- CaZr22MoO24N16 (Pm): r²SCANh mass density 5.01 g/cm³
- orthorhombic NaLi<sub>10</sub>Ca<sub>4</sub>NbSi<sub>4</sub>S<sub>20</sub> (I222): r²SCAN+rVV10 mass density 2.37 g/cm³, ΔE vs. competing phases 30 meV atom⁻¹, cohesive energy per atom 4.31 eV atom⁻¹
- rhombohedral Rh<sub>2</sub>Ir<sub>7</sub>HgSn<sub>8</sub>Bi<sub>2</sub> (R-3m): DFT-r2SCAN heat of formation -0.22 eV atom⁻¹
- tetragonal Ni<sub>6</sub>RuZn (I4<sub>1</sub>/amd): DFT-r2SCAN average volume per atom 11.3 Å3/atom
- monoclinic ordered Hf<sub>0.25</sub>Ti<sub>0.75</sub>O<sub>2</sub> (010) surface (Cm): r²SCAN+rVV10 surface energy γ 1.01 J m⁻²
- trigonal Rb<sub>4</sub>Sc<sub>19</sub>In<sub>10</sub> (P-3m1): r²SCAN+rVV10 (remark: the magnetic order is undecided) net magnetization 0.25 μ_B/atom
- hexagonal Ti<sub>4</sub>Ge<sub>2</sub>N<sub>3</sub> (0001) surface (P6<sub>3</sub>/mmc), sites: 1: RPA, on RPBE's structures RPA adsorption energy of CO -0.01 eV
- rhombohedral ZnMnO<sub>2</sub> (R-3m), ion: H, by: interstitial, directions: 1: r²SCAN+U (on a learned potential's structures, which DFT didn't relax again where its forces were small, with any size correction from that potential's own relaxations) lowest energy barrier for long-range migration of interstitial H 0.37 eV
- orthorhombic Hf<sub>2</sub>TiAu<sub>2</sub>B<sub>4</sub> (Immm): DFT-r2SCAN bulk modulus 215 GPa
- KHTe2O6F2 (P1): r²SCAN+rVV10 average volume per atom 13.6 Å3/atom
- monoclinic ordered Sb<sub>2</sub>Te<sub>0.5</sub>Se<sub>2.5</sub> (C2/m), elements: metals: r²SCAN+rVV10 formation energy of the most stable exchange antisite pair 1.33 eV
- trigonal Ti<sub>2</sub>PTe<sub>2</sub> (P-3c1): r²SCAN+rVV10 net magnetization 0.00 μ_B/atom
- monoclinic Sr<sub>2</sub>Mg<sub>3</sub>Se<sub>5</sub> (P2/m): r²SCAN+rVV10 hydrogenic donor binding energy 130.3 meV, effective donor Bohr radius a<sub>D</sub> 6.8 Å, total (electronic + ionic) dielectric constant ε<sub>0</sub> for screening of a point charge 8.3
- TlLaSe2 (R-3m), neutral Se vacancy, Se-rich: DFT-r2SCAN defect formation enthalpy ΔH<sub>f</sub> 4.42 eV
- Rh2CuBi6 (Cm): DFT-r2SCAN heat of formation -0.06 eV atom⁻¹
- D022 WNi<sub>3</sub>: DFT-r2SCAN net magnetization 0.00 μ_B/atom